## beryllium selenide [F-43m], γ-line for a rigid shift of 1/2[1-10] on the (111) plane, glide-type plane, not shuffle
HSE06 on r2SCAN geometries results
remark: not checked against measurements
unstable stacking fault energy γ_usf with relaxation only normal to the slip plane: 3399 mJ/m²

## the reaction SiBrCH3* → CH3* + SiBr* on Si-terminated tetragonal MoSi2(112)
optB88-vdW//rev-vdW-DF2 results
remark: the same calculation in rev-vdW-DF2 missed its lab check; the surface itself rearranges
barrier height from the adsorbed reactant to the transition state: 1.31 eV

## amorphous SiO2 with 4.1 OH/nm², reaction O-H* + WCl5 → O-WCl4* + HCl at a full inhibitor layer of (dimethylamino)trimethylsilane (bound by SiMe3(NMe2) + H* → SiC3H9* + C2H7N; 2.8 per nm²), less one molecule per cell,, 1.45 nm² periodic slab model
r2SCAN+rVV10 results
remark: not checked against measurements; one patch of a glass that a learned potential made; the slab has a lower form
energy change of reaction from isolated reactants to adsorbed products: -0.55 eV
net reaction energy with reactants and products at infinite separation: 0.04 eV

## gas-phase ion-pair formation e⁻ + CuCl(PMe3) → CuCl⁻ + PMe3⁺ + e⁻
PBE0-D3(BJ)//ωB97X-D3(BJ) results
remark: not checked against measurements
thermochemical threshold Eth(0 K): 8.53 eV

## Si(111), with one OH on each top Si atom, surface Si atom (bonded to 4 Si; 2.4 Å below the surface's top heavy atom; one of 9 alike)
PBEsol ΔSCF on r2SCAN+rVV10 geometries results
remark: an idealized termination
vacuum-referenced Si 2p3/2 core-level binding energy calibrated against one experimental peak: 103.49 eV
silicon 2p3/2 core-electron binding energy shift (ΔCEBE) from the same level in the substrate: -0.26 eV

## surface reaction AlH(CH3)2I* + Cu* → Al(CH3)2I* + CuH* on the Al-terminated (001) surface of θ-CuAl2
harmonic transition-state theory on r2SCAN+rVV10//rev-vdW-DF2 results
remark: the same calculation in rev-vdW-DF2 missed its lab check on barriers; the surface itself rearranges; only an estimate, as no saddle converged
200 °C forward rate constant per site at unit coverages, log10(k/s⁻¹): 4.7
300 °C forward rate constant per site at unit coverages, log10(k/s⁻¹): 5.9
400 °C forward rate constant per site at unit coverages, log10(k/s⁻¹): 6.7

## diamond (carbon), palladium substitutional (Pd(C)), charge state -1, 3 unpaired electrons, free-carrier scattering neglected
HSE06 (partly with r2SCAN force constants) + T-matrix and Boltzmann transport results
remark: the same calculation in r2SCAN missed its lab check on dopants that give free carriers; leaves out scattering by the defect's spin or reorientation; rough, as it's largely extrapolated to long waves; from a small supercell, whose images affect the defect strongly
lattice thermal conductivity κL (300 K, 1e21 defects/cm³): 132 W/(m·K)

## gaseous SiH, name: silylidyne radical
ωB97M-V//ωB97X-D3(BJ) results
remark: not checked against measurements
ionization energy without geometry relaxation: 7.72 eV
vertical electron affinity (VEA): 1.11 eV
anion VDE: 1.12 eV

## Pt2Ga [Pmma], structure optimized with r2SCAN, axes chosen so that a > c > b
PBEsol + Boltzmann transport with a constant mean free path results
remark: not checked against measurements
transverse orbital magnetoresistance ratio averaged over three axes for field times mean free path of 100 T nm: 2.6 %
transverse orbital magnetoresistance ratio averaged over three axes for field times mean free path of 1000 T nm: 74 %
three-axis-averaged longitudinal orbital magnetoresistance at Bλ = 100 T·nm: 0.74 %
three-axis-averaged longitudinal orbital magnetoresistance at Bλ = 1000 T·nm: 8.0 %

## amorphous In-Ga-Zn-O (In:Ga:Zn = 5:1:3), O atom (bonded to 4 In; 3.29 Å from the defect) at an O vacancy holding one H (charge -1; as H on metal; the missing O was bonded to 3 In and 1 Zn; nearest metals In at 1.7 Å, Zn at 2.1 Å, In at 2.5 Å, In at 2.6 Å and In at 3.4 Å)
r2SCAN meta-GGA results
remark: such values missed their lab check; a learned potential made the glass; it may ionize in a larger cell; metals trap two of the electrons, and in HSE06 such forms are almost never as stable as charge +1
C_Q(¹⁷O): 0.88 MHz
electric field gradient asymmetry parameter: 0.79

## gas-phase reaction SiCl3(CH2CH2CH3) + cyclo[OSiH2OSiH2OSiH2] → SiCl2(CH2CH2CH3)(OSiH2OSiH2OSiH2Cl), second reactant: a molecular model of a siloxane ring of three Si; surface modeled: silica
transition-state theory with Eckart tunneling on ωB97M-V//ωB97X-D3(BJ) results
remark: not checked against measurements; part of the path wasn't followed, so the barrier may be higher
base-10 logarithm of the limiting high-pressure rate constant k∞ in cm³ molecule⁻¹ s⁻¹ at 100 °C: -31.8
base-10 logarithm of the limiting high-pressure rate constant k∞ in cm³ molecule⁻¹ s⁻¹ at 200 °C: -28.4
base-10 logarithm of the limiting high-pressure rate constant k∞ in cm³ molecule⁻¹ s⁻¹ at 300 °C: -26.1
base-10 logarithm of the limiting high-pressure rate constant k∞ in cm³ molecule⁻¹ s⁻¹ at 400 °C: -24.5

## an interstitial O2 molecule in amorphous In-Zn oxide (In:Zn = 1:1), at a site beside a void where it rests at charge 0 as a triplet O2 molecule, with O bonded to Zn at 2.39 Å, and O bonded to Zn at 2.46 Å
HSE06 hybrid DFT results
remark: a learned potential made the glass; not checked against measurements, and a related check on crystals missed; one site in one model
charge-state transition level (-1/0) under the CBM: 0.62 eV

## the second intermediate in the aqueous cleavage of the Ge-H bond of GeH(SiH3)(OH)-H (a cluster model of SiGe) by F⁻, 3 further explicit waters, etchant at 1 mol/L, associative path; at this point: with the bond broken and a new group on the center
B3LYP-D4/C-PCM results
Ge(central)–H(leaving) bond length: 3.493 angstrom
new Ge–F bond length: 1.831 angstrom
angle between the newly bound group and the leaving group at the reaction center: 101 deg

## surface decomposition of CH3CCH2* to CH2CCH2* + H* on the Al termination of RuAl(100)
rev-vdW-DF2 results
remark: this method missed its lab check
barrier height from the adsorbed reactant to the transition state: 1.25 eV

## gaseous TiCl(OMe)3⁻, doublet, anion of: chlorotrimethoxotitanium
ωB97X-D3(BJ) results
∠(O–Ti–O)_max: 120 deg

## Hf0.5Zr0.5O2 (Pca2₁) doped with Ce at 6.25% of the cation sublattice, Hf15Zr15Ce2O64 SQS (one configuration), (001) film, in-plane strain +1% biaxial, single domain, long axis labelled 1, polarization axis labelled 3 with its sense taken from the fluorite parent
r2SCAN+rVV10 results
remark: not checked against measurements
piezoelectric modulus e33: -1.91 C/m2
piezoelectric modulus e31: -2.15 C/m2
piezoelectric modulus e32: -1.78 C/m2
piezoelectric modulus e15: -0.34 C/m2
piezoelectric modulus e24: 0.60 C/m2